## Sr2RuSnO6 [P4/mcc]
LAK results
remark: doubtful: it includes the strain energy of another functional's geometry
relative energy E_rel (reference: I4/m ordering): -6.236 meV atom⁻¹

## Sr2GaSbO6 [P4/mcc]
PBEsol results
relative energy E_rel (reference: I4/m ordering): 30.95 meV atom⁻¹

## Sr2ZrTiO6 [P4/mbm]
r2SCAN results
remark: doubtful: it includes the strain energy of another functional's geometry
relative energy E_rel (reference: I4/m ordering): 2.892 meV atom⁻¹

## Sr2ZrSnO6 [P4/mcc]
r2SCAN results
relative energy E_rel (reference: I4/m ordering): 7.436 meV atom⁻¹

## Sr2HfTiO6 [P4/mbm]
HSE06 results
remark: doubtful: it includes the strain energy of another functional's geometry
relative energy E_rel (reference: I4/m ordering): 1.231 meV atom⁻¹

## Sr2TiSnO6 [P4/mcc]
MACE-MPA-0 (machine-learned potential) results
relative energy E_rel (reference: I4/m ordering): 16.23 meV atom⁻¹

## Pb2RuNbO6 [P4/mbm]
LDA results
remark: doubtful: it includes the strain energy of another functional's geometry
relative energy E_rel (reference: I4/m ordering): 13.79 meV atom⁻¹

## Sr2HfZrO6 [P4/mcc]
LDA results
relative energy E_rel (reference: I4/m ordering): 0.389 meV atom⁻¹